formula; symmetry; system; method; remark; result
TiPdNiGa(110) surface; No. 216; d_slab = 6.4 Å; PBEsol; -; electronic density of states near the Fermi level (within about 0.2 eV) 0.658 states/eV per atom
Ti3Rh2Pd; No. 123; -; MS1; -; electronic density of states near the Fermi level (within about 0.2 eV) 1.195 states/eV per atom
Al (aluminum); No. 166; (11-20) surface plane, d_slab = 11.4 Å; SCAN+rVV10; doubtful; electronic density of states near the Fermi level (within about 0.2 eV) 0.378 states/eV per atom
Cr2B (dichromium boride); -; (010) film, approximately 7 Å thick, with Mo on the outermost Cr sites; PBEsol; -; "electronic density of states near the Fermi level (within about 0.2 eV) 1.009 states/eV per atom; spin polarization ratio near the Fermi energy 3.58 %; maximum local spin moment 0.243 Bohr magnetons"
Zr5C4N(001) surface; No. 71; d_slab = 16.4 Å; HSE06; -; electronic density of states near the Fermi level (within about 0.2 eV) 0.174 states/eV per atom
MnCu3Al4(110) surface; No. 123; d_slab = 10.3 Å; HISS; doubtful; electronic density of states near the Fermi level (within about 0.2 eV) 0.186 states/eV per atom
ScWO4; No. 65; -; r2SCAN; -; electronic density of states near the Fermi level (within about 0.2 eV) 0.274 states/eV per atom
Ca3MnGa3Ge2; -; (10-10) film, thickness: approx. 12 Å, indexing: ordered cell, substitution: Mg for outermost Ca; PBEsol; -; "electronic density of states near the Fermi level (within about 0.2 eV) 0.497 states/eV per atom; spin polarization ratio near the Fermi energy -28.89 %; maximum local spin moment 3.184 Bohr magnetons"
ScInO; No. 166; -; r2SCAN+D3(BJ); -; electronic density of states near the Fermi level (within about 0.2 eV) 0.326 states/eV per atom
ZrPd5Ag2; No. 139; -; PBEsol; -; "electronic density of states near the Fermi level (within about 0.2 eV) 0.329 states/eV per atom; G_VRH 66.05 GPa; isotropic Young's modulus in the Voigt–Reuss–Hill (VRH) scheme 175.6 GPa; elastic tensor component C11 238.5 GPa; elastic tensor component C12 127.8 GPa; elastic tensor component C13 147.0 GPa"
Au3Ag2; No. 83; -; BEEF-vdW; -; electronic density of states near the Fermi level (within about 0.2 eV) 0.253 states/eV per atom
ZrNiSi; Imm2; (100) surface, 9.8 Å film; r2SCAN; -; electronic density of states near the Fermi level (within about 0.2 eV) 0.690 states/eV per atom
Pd2NiTe6; No. 12; -; r2SCAN; -; electronic density of states near the Fermi level (within about 0.2 eV) 0.440 states/eV per atom
MgPt4Pd4; No. 139; -; MVS; -; electronic density of states near the Fermi level (within about 0.2 eV) 0.950 states/eV per atom
Sc3Se(100) surface; No. 82; d_slab = 11.0 Å; HSE06; -; electronic density of states near the Fermi level (within about 0.2 eV) 0.824 states/eV per atom
Sr4Sb2N; -; (100) film, thickness: approx. 10 Å, indexing: ordered cell, substitution: Bi for outermost Sb; AM05; -; electronic density of states near the Fermi level (within about 0.2 eV) 1.036 states/eV per atom